DFT results

Within DFT-r2SCAN, LuSb₂O₄Cl (space group P4/mmm) is found to have a conduction-band effective mass of 0.28 m_e.
Within WC, ZnTlAlSe₃Te (space group P1) is found to have a conduction-band effective mass of 0.10 m_e.
Within r²SCAN+D3(BJ), TaNS (space group R-3m) is found to have a conduction-band effective mass of 0.50 m_e.
Ag₂H₆As₂IBr (space group Pm) was studied in r²SCAN+D4, where its conduction-band effective mass equals 0.34 m_e.
Within DFT-r2SCAN, InB4N3P2 (space group Imm2) is found to have a conduction-band effective mass of 0.66 m_e.
In₂Si₂S₃O₃ (space group P1) was studied in DFT-r2SCAN, where its conduction-band effective mass equals 0.53 m_e.
Rh4As4Se3S (space group R3) was studied in DFT-r2SCAN, where its conduction-band effective mass equals 0.45 m_e.
Y3NbO7 (space group Cmcm) was studied in DFT-r2SCAN (remark: doubtful), where its conduction-band effective mass equals 1.91 m_e.
ordered Zn₀.₅Cd₀.₅AlI₄ (space group P1) was studied in optB88-vdW, where its conduction-band effective mass equals 0.55 m_e.
Within DFT-r2SCAN, CaCdZn₂Se₄ (space group Pmm2) is found to have a conduction-band effective mass of 0.16 m_e.
Within MVS, ZnHfN₂ (space group I4₁/amd) is found to have a conduction-band effective mass of 0.39 m_e.
Within MGGAC, ordered Cd₀.₄Zn₀.₆Se₀.₄Te₀.₆ (space group R3m) is found to have a conduction-band effective mass of 0.18 m_e.
Within DFT-r2SCAN, barium aluminum tantalate (space group Fm3̄m) is found to have a conduction-band effective mass of 0.93 m_e.
Mg₆HfO₈ (space group Fm3̄m) was studied in mBJ, where its conduction-band effective mass equals 0.44 m_e.
Mg₂BeHgS₄ (space group R3m) was studied in DFT-PBEsol, where its conduction-band effective mass equals 0.25 m_e.
SrAc₂S₂H₄ (space group I4/mmm) was studied in DFT-r2SCAN, where its conduction-band effective mass equals 0.83 m_e.
LiFeSn2O6 (space group R3) was studied in DFT-PBEsol (remark: not the ground state; doubtful), where its conduction-band effective mass equals 3.65 m_e.
ordered Sr₀.₈Ca₀.₂Te (space group I4/mmm) was studied in WC (remark: doubtful), where its conduction-band effective mass equals 0.35 m_e.
silver iodate (space group R3m) was studied in DFT-PBEsol, where its conduction-band effective mass equals 0.54 m_e.
Sn₂HfSiO₈ (space group C2/m) was studied in DFT-r2SCAN, where its conduction-band effective mass equals 0.32 m_e.
Within DFT-r2SCAN, ZrGeO4 (space group Cmmm) is found to have a conduction-band effective mass of 0.40 m_e.
Within BEEF-vdW, ScSb₂S₄Br (space group C2/m) is found to have a conduction-band effective mass of 0.45 m_e.
Within DFT-PBEsol, ordered KNa₀.₅Li₀.₅Te₀.₅Se₀.₅ (space group I2₁2₁2₁) is found to have a conduction-band effective mass of 0.24 m_e.
BaPbNb₂N₂O₄ (space group I4mm) was studied in DFT-PBEsol (remark: doubtful), where its conduction-band effective mass equals 0.53 m_e.
Within DFT-PBEsol, RaCd₂P₂ (space group P3̄m1) is found to have a conduction-band effective mass of 0.07 m_e.
Within DFT-PBEsol, ordered AgAl₀.₅Ga₀.₅S₂ (space group I4̄) is found to have a conduction-band effective mass of 0.18 m_e.
Within optB88-vdW, MgSn3O4 (space group I4mm) is found to have a conduction-band effective mass of 0.37 m_e.
Within LDA (VWN), K2Li4LaAcAs4 (space group C2/m) (remark: doubtful) is found to have a conduction-band effective mass of 0.76 m_e.
cesium tellurate (space group I4/mmm) was studied in SCAN+rVV10, where its conduction-band effective mass equals 0.70 m_e.
SrInF5 (space group P-1) was studied in HLE17, where its conduction-band effective mass equals 0.80 m_e.
Within DFT-r2SCAN, ordered NaMg₀.₅Zn₀.₅As (space group P4̄m2) is found to have a conduction-band effective mass of 0.11 m_e.
Li₃HF₂ (space group Immm) was studied in DFT-PBEsol, where its conduction-band effective mass equals 0.84 m_e.